Simulation summary

With r²SCAN+rVV10, we obtain for initially bare Ge(100), with buckled dimers (p(2×2)), after adsorbing 3.1 F per nm² (1.28 nm² cell) (remark: from a provisional projection) an avg. ICOHP (Ge–Ge back bonds, intact), before modification, surface Ge binding 1 added F of -4.86 eV and a bond-averaged ICOHP for intact back bonds from surface Ge with 1 added F to neighboring Ge, after modification of -5.04 eV.
Calculations on Si0.5Ge0.5(100)-(2×1), with one H on each dimer atom, after adsorbing 3.3 HCl per nm² (A = 1.23 nm² per surface cell) with r²SCAN+rVV10 (remark: a rebuilt layer, which a real surface needn't reach; from a provisional projection; one random arrangement of the alloy) yield a pre-modification ⟨ICOHP(Si–Ge)⟩ over unbroken backbonds of outward-displaced surface Si coordinated by 3 added Cl of -4.98 eV and an average ICOHP(Si–Ge) after modification over the back bonds that remain intact for a lifted surface Si bound to 3 added Cl of -5.51 eV.